Calculated properties

When HfPt4Zn2Ga in P4/mmm is calculated with r2SCAN meta-GGA, the free-carrier plasma frequency is 5.91 eV, the r.m.s. Fermi speed is 9.08 ×10⁵ m/s, the ρλ is 13.1 ×10⁻¹⁶ Ω m², the lowest Drude plasma frequency is 1.92 eV, the maximum plasma frequency is 7.11 eV and the product of bulk resistivity and mean free path (ρ$_{0λ}$) along the optimal axis is 9.09 ×10⁻¹⁶ Ω m².

We ran r2SCAN meta-GGA on OPt$_{2}$Ti$_{4}$ in #227 and found that its free-carrier plasma frequency is 1.40 eV, its r.m.s. Fermi speed is 1.21 ×10⁵ m/s, its ρλ is 33.5 ×10⁻¹⁶ Ω m² and its spin polarization P of the electric current is 57 %.

We ran r2SCAN meta-GGA on ordered Hf$_{1.5}$Zr$_{0.5}$Ru in #123 and found that its free-carrier plasma frequency is 4.12 eV, its r.m.s. Fermi speed is 4.65 ×10⁵ m/s, its ρλ is 14.2 ×10⁻¹⁶ Ω m², its lowest Drude plasma frequency is 3.40 eV, its maximum plasma frequency is 4.43 eV and its product of bulk resistivity and mean free path (ρ$_{0λ}$) along the optimal axis is 12.3 ×10⁻¹⁶ Ω m².

We ran r2SCAN meta-GGA on AgMo$_{2}$Pd$_{6}$ in #187 and found that its free-carrier plasma frequency is 5.63 eV, its r.m.s. Fermi speed is 5.00 ×10⁵ m/s, its ρλ is 9.05 ×10⁻¹⁶ Ω m², its lowest Drude plasma frequency is 3.56 eV, its maximum plasma frequency is 6.42 eV and its product of bulk resistivity and mean free path (ρ$_{0λ}$) along the optimal axis is 6.78 ×10⁻¹⁶ Ω m².

We ran r2SCAN+rVV10 on Sb$_{3}$Sc$_{2}$Y$_{3}$ in #193 and found that its free-carrier plasma frequency is 2.35 eV, its r.m.s. Fermi speed is 3.05 ×10⁵ m/s, its ρλ is 29.7 ×10⁻¹⁶ Ω m², its lowest Drude plasma frequency is 2.03 eV, its maximum plasma frequency is 2.90 eV and its product of bulk resistivity and mean free path (ρ$_{0λ}$) along the optimal axis is 20.5 ×10⁻¹⁶ Ω m².

When Au$_{2}$MgPd in #123 is calculated with r2SCAN meta-GGA, the free-carrier plasma frequency is 5.79 eV, the r.m.s. Fermi speed is 10.7 ×10⁵ m/s, the ρλ is 16.6 ×10⁻¹⁶ Ω m², the lowest Drude plasma frequency is 4.30 eV, the maximum plasma frequency is 6.41 eV and the product of bulk resistivity and mean free path (ρ$_{0λ}$) along the optimal axis is 13.8 ×10⁻¹⁶ Ω m².

We ran r2SCAN meta-GGA on Ba$_{8}$Ca$_{2}$Sr in #12 and found that its free-carrier plasma frequency is 1.17 eV, its r.m.s. Fermi speed is 2.17 ×10⁵ m/s, its ρλ is 86.2 ×10⁻¹⁶ Ω m², its lowest Drude plasma frequency is 0.95 eV, its maximum plasma frequency is 1.31 eV and its product of bulk resistivity and mean free path (ρ$_{0λ}$) along the optimal axis is 74.1 ×10⁻¹⁶ Ω m².

We ran r2SCAN+U on CoO$_{6}$RuYb$_{2}$ in #2 and found that its free-carrier plasma frequency is 0.67 eV, its r.m.s. Fermi speed is 0.43 ×10⁵ m/s, its ρλ is 51.7 ×10⁻¹⁶ Ω m², its lowest Drude plasma frequency is 0.34 eV, its maximum plasma frequency is 0.86 eV and its product of bulk resistivity and mean free path (ρ$_{0λ}$) along the optimal axis is 33.2 ×10⁻¹⁶ Ω m².

We ran r2SCAN meta-GGA on Ga$_{2}$InIr$_{5}$Y$_{2}$ in #127 and found that its free-carrier plasma frequency is 3.84 eV, its r.m.s. Fermi speed is 4.80 ×10⁵ m/s, its ρλ is 17.8 ×10⁻¹⁶ Ω m², its lowest Drude plasma frequency is 2.65 eV, its maximum plasma frequency is 5.50 eV and its product of bulk resistivity and mean free path (ρ$_{0λ}$) along the optimal axis is 9.76 ×10⁻¹⁶ Ω m².

We ran r2SCAN meta-GGA on In$_{4}$PdPt$_{3}$ in #146 and found that its free-carrier plasma frequency is 4.19 eV, its r.m.s. Fermi speed is 6.63 ×10⁵ m/s, its ρλ is 19.4 ×10⁻¹⁶ Ω m², its lowest Drude plasma frequency is 4.03 eV, its maximum plasma frequency is 4.27 eV and its product of bulk resistivity and mean free path (ρ$_{0λ}$) along the optimal axis is 18.7 ×10⁻¹⁶ Ω m².

We ran r2SCAN meta-GGA on In$_{3}$Sc$_{5}$Sr in #193 and found that its free-carrier plasma frequency is 1.93 eV, its r.m.s. Fermi speed is 2.17 ×10⁵ m/s, its ρλ is 33.9 ×10⁻¹⁶ Ω m², its lowest Drude plasma frequency is 1.71 eV, its maximum plasma frequency is 2.30 eV and its product of bulk resistivity and mean free path (ρ$_{0λ}$) along the optimal axis is 22.2 ×10⁻¹⁶ Ω m².

When LaPt$_{3}$Sb in #107 is calculated with r2SCAN meta-GGA, the free-carrier plasma frequency is 3.54 eV, the r.m.s. Fermi speed is 4.44 ×10⁵ m/s, the ρλ is 18.6 ×10⁻¹⁶ Ω m², the lowest Drude plasma frequency is 3.47 eV, the maximum plasma frequency is 3.69 eV and the product of bulk resistivity and mean free path (ρ$_{0λ}$) along the optimal axis is 18.2 ×10⁻¹⁶ Ω m².

We ran r2SCAN meta-GGA on Al$_{2}$NOTi$_{4}$ in #164 and found that its free-carrier plasma frequency is 3.00 eV, its r.m.s. Fermi speed is 2.66 ×10⁵ m/s, its ρλ is 16.1 ×10⁻¹⁶ Ω m², its lowest Drude plasma frequency is 2.09 eV, its maximum plasma frequency is 3.37 eV and its product of bulk resistivity and mean free path (ρ$_{0λ}$) along the optimal axis is 13.2 ×10⁻¹⁶ Ω m².

When Cu$_{9}$MgY$_{2}$ in #166 is calculated with r2SCAN meta-GGA, the free-carrier plasma frequency is 3.90 eV, the r.m.s. Fermi speed is 4.32 ×10⁵ m/s, the ρλ is 15.3 ×10⁻¹⁶ Ω m², the lowest Drude plasma frequency is 3.75 eV, the maximum plasma frequency is 4.17 eV and the product of bulk resistivity and mean free path (ρ$_{0λ}$) along the optimal axis is 13.7 ×10⁻¹⁶ Ω m².

We ran r2SCAN meta-GGA on CoRuS$_{4}$ in #14 and found that its free-carrier plasma frequency is 1.62 eV, its r.m.s. Fermi speed is 2.82 ×10⁵ m/s, its ρλ is 55.4 ×10⁻¹⁶ Ω m², its lowest Drude plasma frequency is 1.43 eV, its maximum plasma frequency is 1.81 eV and its product of bulk resistivity and mean free path (ρ$_{0λ}$) along the optimal axis is 47.5 ×10⁻¹⁶ Ω m².

We ran r2SCAN meta-GGA on Ag$_{6}$Ga$_{3}$La$_{2}$ in #189 and found that its free-carrier plasma frequency is 3.55 eV, its r.m.s. Fermi speed is 4.96 ×10⁵ m/s, its ρλ is 20.1 ×10⁻¹⁶ Ω m², its lowest Drude plasma frequency is 3.26 eV, its maximum plasma frequency is 4.06 eV and its product of bulk resistivity and mean free path (ρ$_{0λ}$) along the optimal axis is 15.1 ×10⁻¹⁶ Ω m².